First-principles data

| Compound | Symmetry | Case | expt. | Theory | Remark | Result |
|---|---|---|---|---|---|---|
| ordered Ge₀.₂Si₀.₈(001) slab | I4₁/amd | 13.7 Å layer with hydrogen surface passivation | - | MS1 | - | VBM depth below vacuum 5.12 eV |
| bct elemental tin(001) slab | I4/mmm | slab thickness = 21.9 Å | bulk Sn (α, Fd-3m): band gap 0.0 eV (300 K) | HSE06 hybrid DFT | - | calculated Eg 0.00 eV |
| Ta₈RuAlC₆ | P-6m2 | - | - | PET-MAD-S 1.6 (machine-learned potential) | - | elastic stiffness constant C44 111.0 GPa; Poisson's ratio (Hill) 0.287 |
| V | Im-3m | (11-20) surface, 10.7 Å film | - | DFT (PBEsol) | - | density of states within about 0.2 eV of the Fermi energy 1.618 states/eV per atom |
| ordered MoS₁.₇₅Te₀.₂₅ | Cm | neutral Mo vacancy (V(Mo)) (site 4 of 4), 24-atom simulation cell, with respect to the elemental phases | - | DFT-LDA | doubtful: it includes the strain energy of another functional's geometry | formation enthalpy 5.09 eV |
| KInS(001) slab | Cmcm | slab thickness = 12.0 Å | - | DFT-LDA | - | CBM depth below vacuum 2.96 eV |
| elemental iodine | Cmcm | Se substitutional (Se(I)) (site 2 of 2), 1 in every 32 substituted | - | SCAN+rVV10 | - | total spin moment ms of the cell 0.999 Bohr magnetons; maximum local spin moment 0.362 Bohr magnetons |
| Sr₅In₃ | Fmmm | substitutional La on the Sr site (La(Sr)) (8-fold site), 1 in every 20 substituted | - | DFT (PBEsol) | - | density of states within about 0.4 eV of the Fermi energy 1.105 states/eV per atom |
| ordered W₁.₅Mo₀.₅Cr | P4/mmm | - | - | r2SCAN meta-GGA | - | formation energy from the elements 0.12 eV per atom |
| TaNiGa(11-20) slab | P-6m2 | slab thickness = 10.3 Å | - | r2SCAN meta-GGA | - | average distance from each atom to its closest neighbor 2.479 Å; separation of the film's two opposite outermost atomic planes 8.772 Å; shortest interatomic distance 2.286 Å |
| La₂Y₃ScTe₆ | P-1 | neutral La vacancy (V(La)), 36-atom simulation cell, with respect to the elemental phases | - | DFT-LDA | doubtful: it includes the strain energy of another functional's geometry | formation enthalpy 1.45 eV |
| Au3Ge2 | P-1 | (010) surface, 10.5 Å film | - | HSE06 hybrid DFT | - | work function φ 4.63 eV |
| Al₄Hf₂ZrC₆ | R-3m | substitutional Sn on the Al site (Sn(Al)) (site 1 of 2), 1 in every 16 substituted | - | r2SCAN meta-GGA | - | a 3.328 Å; cell parameter along the c axis 49.32 Å; doped-site bond distance d_avg, averaged over the 4 nearest neighbours 2.175 Å; atomic volume change ΔΩ/Ω0 1.061 % |
| ordered In₁.₅Ga₁.₅N₂As | Cm | - | - | r²SCAN+D4 | - | density of states within about 0.4 eV of the Fermi energy 0.067 states/eV per atom |
| LaCuO₃ | Ama2 | - | - | r2SCAN meta-GGA | - | formation energy from the elements -2.24 eV per atom |
| Zn₃Mo₂O₉ | P2₁/m | substitutional vanadium on the Mo site (site 1 of 2), 1 in every 4 substituted | - | HSE06 hybrid DFT | - | calculated E_LUMO − E_HOMO 0.000 eV |